First-principles data

| Formula | Case | Functional | Result |
|---|---|---|---|
| clean (111) surface of germanium in its 2×2 adatom reconstruction | reaction GeH3Cl(g) → GeH3* + Cl* (dissociative adsorption; GeH3 goes to the Ge rest atom and Cl to the Ge adatom) at an adatom and the nearest rest atom (bare Ge and bare Ge), 1.66 nm² supercell | r2SCAN+rVV10 | zero-point correction to the activation barrier (from the adsorbed state) 0.00 eV; zero-point correction to the transition-state energy (relative to the separated reactants) 0.01 eV; zero-point correction to the adsorption energy before reaction 0.01 eV; zero-point correction to the reaction energy (from the separated reactants to the product) 0.01 eV |
| OH-terminated α-cristobalite SiO2(101), 4.9 single SiOH/nm² | reaction O-H* + V(NMe2)4 → O-V(NMe2)3* + HNMe2 (first ligand exchange), 1.63 nm² supercell | r2SCAN+rVV10 | zero-point correction to the activation barrier (from the adsorbed state) -0.09 eV; zero-point correction to the transition-state energy (relative to the separated reactants) -0.08 eV; zero-point correction to the adsorption energy before reaction 0.01 eV; zero-point correction to the reaction energy (from the separated reactants to the separated products) 0.01 eV |